First-principles data

* Cl<sub>9</sub>K<sub>3</sub>Mn<sub>2</sub>Tl [P-3m1, no. 164]: r2SCAN+U+rVV10 states at the Fermi level per eV per atom of its element (Tl 6s) 0.50, states at the Fermi level per eV per atom of its element (Tl 6p) 0.00, states at the Fermi level per eV per atom of its element (Mn 3d) 0.042, states at the Fermi level per eV per atom of its element (Cl 3p) 0.055
* AlCrMn [P3m1, no. 156]: r2SCAN formation energy -0.19 eV/atom
* Sr2CaRhO6 [Fm-3m]: r2SCAN electron density of states mass 1.3 m_e, effective density of conduction states at 300 K 3.7e+19 per cm³, distance to the next conduction band of its spin 0.55 eV, hole mass 1.9 m_e, hole density of states mass 3.4 m_e, effective density of valence states at 300 K 1.6e+20 per cm³
* Tl3AgCr4O14 [C2/c]: r2SCAN shifted to the HSE06 gap refractive index at 589 nm (at 15° from c) 2.32, refractive index at 589 nm (along b) 2.41, refractive index at 589 nm (at 32° from a) 2.66